Calculated properties

Fe6MgGe6 (P6/mmm), (10-11) facet, 11.3 Å slab by PBEsol -> theoretical band gap 0.00 eV
Ba2SnBi2 (Immm), (001) surface, 5.1 Å film by HSE06 -> theoretical band gap 0.00 eV
Mg3PdCu (Cmcm), (100) surface, 6.7 Å film by HSE06 -> theoretical band gap 0.00 eV
In3Al2P4As (C2), (100) surface, 13.6 Å film by HSE06 -> theoretical band gap 1.04 eV